Crystal  Symmetry  Case  Theory  Remark  Result
Mg3RhPt2In3  P-62m  (10-10) surface, 13.3 Å film  PET-OMat-S (machine-learned potential)  -  surface energy 0.96 J m-2
GeSi4O10  F222  neutral O vacancy (site 3 of 3), 30-atom cell  DFT-HSE06  -  average outward relaxation of the first-neighbor shell around the defect -0.302 angstrom; largest displacement of a host atom 0.302 angstrom
HgZn3S3Se  R3m  -  DFT-HSE06  -  computed maximum gap around the Fermi energy 1.564 eV; computed occupied-unoccupied gap 1.564 eV
Mg6SSe5  C2/m  Sb_S center, 1 in 4  DFT-PBEsol  -  computed maximum gap around the Fermi energy 1.042 eV; computed occupied-unoccupied gap 0.000 eV
ZrFe6P4  P-6m2  -  DFT-r2SCAN  -  density of states within about 0.4 eV of the Fermi energy 0.570 states/eV per atom
MgTiTa2O8  C2  neutral V_O center (next to 2 Ta and 1 Ti), 48-atom cell, from the pure elements  WC  doubtful: it includes the strain energy of another functional's geometry  ΔEf 5.54 eV
CaV2O6  C2/m  Re_V center, 16.7% Re  DFT-r2SCAN  -  max. atomic spin moment ms 0.534 Bohr magnetons
TiPt6Ga  P4/mmm  Fe substituting for Pt (next to 2 Ga, 8 Pt and 2 Ti), 1 in 24  DFT-PBEsol  -  density of states within about 0.4 eV of the Fermi energy 0.506 states/eV per atom; spin polarization ratio near the Fermi energy -16.58 %; net spin magnetisation per cell 3.551 Bohr magnetons; max. atomic spin moment ms 2.746 Bohr magnetons
Ca3Ag2Ge4  C2/m  (010) surface, 8.7 Å film  DFT-PBEsol  -  surface energy 0.91 J m-2
BaMnF4  Cmc21  (010) surface, 7.5 Å film  DFT-HSE06  not the ground state  EA 1.47 eV
TiTa2WN4  P3m1  (11-20) surface, 4.3 Å film  DFT-r2SCAN  -  vacuum work function 4.20 eV
LuPtSn  P-62m  (10-10) surface, 6.4 Å film  DFT-HSE06  -  density of states within about 0.2 eV of the Fermi energy 0.546 states/eV per atom